Simulation summary

Q: What does GAM give for the (110) surface of orthorhombic magnesium cadmium telluride (MgCd₂Te₃) (Cmc2₁) (d_slab = 4.5 Å) (remark: doubtful: it includes the strain energy of another functional's geometry)?
A: The surface energy is 0.17 J m⁻².

Q: What does MACE-MPA-0 (machine-learned potential) give for C_{N} (next to 6 Hf) in trigonal hafnium zirconium titanium nitride (Hf₂ZrTiN₄) (P3m1) (1 out of 16)?
A: The energy of substitution is 1.49 eV.

Q: What does hybrid DFT (HSE06) give for Al substituting for Cu in a sheet of Cu2CrSe4 (1 in 8) (remark: doubtful)?
A: The E_vac − E_CBM is 5.38 eV.

Q: What does HSE12s give for monoclinic ZrGa₂Al₃ intermetallic (C2/c)?
A: The density of electronic states g(E) within roughly 0.4 eV on either side of the Fermi level is 0.283 states/eV per atom.

Q: What does rVV10 give for 1T'-TaTe₂ (remark: doubtful: a reported test of magnetic order or of stability may not show what is said of it)?
A: The density of electronic states g(E) within roughly 0.4 eV on either side of the Fermi level is 0.434 states/eV per atom.

Task: estimate the DFT (LDA) result for rhombohedral calcium tin bismuth oxide (Ca₂SnBiO₆) (R3).
Answer: density of electronic states g(E) within roughly 0.4 eV on either side of the Fermi level 0.227 states/eV per atom

Q: What does hybrid DFT (HSE06) give for orthorhombic S₂Se₆TaW₃ (Pmm2)?
A: The density of electronic states g(E) within roughly 0.4 eV on either side of the Fermi level is 0.247 states/eV per atom.

Q: What does DFT (PBEsol) give for Ba3CaIr2O9 (P-3m1)?
A: The density of electronic states g(E) within roughly 0.4 eV on either side of the Fermi level is 0.507 states/eV per atom, the spin polarisation near the Fermi level is 3.76 % and the maximum site-projected spin moment is 0.645 Bohr magnetons.

Task: estimate the hybrid DFT (HSE06) result for the (010) surface of MnSbSe2Br (Pnma) (7.9 Å film) (remark: not the ground state).
Answer: mean nearest-neighbour (NN) spacing 2.541 angstrom, geometric slab thickness excluding atomic radii 6.582 angstrom and minimum distance between any two atoms 2.493 angstrom

Q: What does DFT (PBEsol) give for tetragonal PtAg₃ intermetallic (I4/mmm)?
A: The density of electronic states g(E) within roughly 0.2 eV on either side of the Fermi level is 0.300 states/eV per atom, the mean Fermi speed is 8.963 10⁵ m/s, the shear modulus (VRH average) is 43.57 GPa, the aggregate Young's modulus Y (VRH) is 119.4 GPa, the stiffness matrix element C11 is 188.7 GPa and the stiffness matrix element C12 is 130.2 GPa.

Q: What does vdW-DF2 give for rhombohedral Y₄RuCu₂Zn intermetallic (R3̄m) (remark: doubtful: it includes the strain energy of another functional's geometry)?
A: The formation energy per atom is -0.41 eV atom⁻¹.

Q: What does PET-MAD-S 1.6 (machine-learned potential) give for the (112̄0) surface of rhombohedral sodium cadmium arsenide (Na₄CdAs₂) (R3̄m) (d_slab = 12.8 Å)?
A: The surface energy is 0.41 J m⁻².

Task: estimate the TM result for monoclinic BaSb₄Sn₂SrZn₂ (Cm).
Answer: density of electronic states g(E) within roughly 0.4 eV on either side of the Fermi level 0.154 states/eV per atom

Task: estimate the r2SCAN+SOC result for B_{C} in rhombohedral CHf₂Sb (R3̄m) (1 out of 7).
Answer: density of electronic states g(E) within roughly 0.4 eV on either side of the Fermi level 0.510 states/eV per atom

Task: estimate the DFT (PBEsol) result for neutral Nb_{Ta} in tetragonal ordered Ta₀.₅Nb₀.₅Al (P4/mmm) (simulation box of 32 atoms).
Answer: density of electronic states g(E) within roughly 0.4 eV on either side of the Fermi level 0.492 states/eV per atom

Q: What does hybrid DFT (HSE06) give for the (112̄0) surface of rhombohedral calcium lanthanum bismuth oxide (Ca₂LaBiO₆) (R3̄) (d_slab = 9.0 Å)?
A: The computed minimum vertical band gap is 3.123 eV.

Q: What does DFT (r2SCAN) give for neutral v_{Pt} (5-fold site) in tetragonal Ca₂Pt₃PdAl₄ intermetallic (P4̄m2) (vs. pure elements, 30 atoms/cell)?
A: The defect formation energy is 3.41 eV.

Task: estimate the WC result for tetragonal lithium aluminum sulfide (LiAlS₂) (I4̄2d).
Answer: V/N 19.9 Å^3/atom

Q: What does r2SCAN+D3(BJ) give for the (11-20) surface of KIrS2 (R-3m) (7.4 Å film)?
A: The computed band gap is 0.69 eV.

Q: What does DFT (r2SCAN) give for a neutral Cs vacancy in CsSnSb (C2/m) (36-atom cell)?
A: The average outward displacement of the defect's nearest neighbors is 0.016 angstrom and the maximum host-atom displacement is 0.203 angstrom.

Task: estimate the hybrid DFT (HSE06) result for Ge_{Sn} in tetragonal calcium tin sulfide (CaSnS₂) (P4/nmm) (1 out of 8).
Answer: a-axis lattice constant 4.057 angstrom, lattice parameter c 11.57 angstrom, average bond length at the dopant site (6 nearest neighbors) 2.828 angstrom and relative change in mean atomic volume -1.301 %

Q: What does MACE-MPA-0 (machine-learned potential) give for Hf4Zr3TiO4 (Cm)?
A: The V/N is 15.4 Å^3/atom.

Task: estimate the DFT (r2SCAN) result for Bi_{Sb} (6-fold site) in hexagonal potassium vanadium antimonide (KV₃Sb₅) (P6/mmm) (1 out of 15).
Answer: density of electronic states g(E) within roughly 0.4 eV on either side of the Fermi level 0.579 states/eV per atom

Task: estimate the DFT (PBEsol) result for trigonal molybdenum zinc indium fluoride (MoZnInF₆) (P312).
Answer: computed largest spacing between adjacent energy levels near the Fermi level 1.514 eV and computed E_gap (HOMO-LUMO) 1.514 eV